DFT results

Q: What does r²SCAN give for Au$_2$LaGe$_2$ (space group I4/mmm, no. 139)?
A: The La 5d contribution to N(E$_F$) in states per eV per La atom is 0.37, the La 4f contribution to N(E$_F$) in states per eV per La atom is 0.11, the Au 5d contribution to N(E$_F$) in states per eV per Au atom is 0.080, the Ge 4s contribution to N(E$_F$) in states per eV per Ge atom is 0.034 and the Ge 4p contribution to N(E$_F$) in states per eV per Ge atom is 0.25.

Q: What does r2SCAN+U shifted to the HSE06 gap give for VAcO$_3$ (space group Imma, no. 74)?
A: The n (E ∥ a, λ = 589 nm) is 2.50, the index of refraction along b at a wavelength of 589 nm is 2.19 and the refractive index along the c axis at 589 nm is 2.56.

Q: What does r²SCAN give for LaYSi2 (space group Amm2)?
A: The heat of formation is -0.8 eV per atom.

Q: What does r²SCAN give for CuYbSi (space group P6$_3$/mmc, no. 194)?
A: The mean Bader effective charge Q$_B$ of Yb is 1.52 e, the mean Bader effective charge Q$_B$ of Cu is -0.62 e and the mean Bader effective charge Q$_B$ of Si is -0.90 e.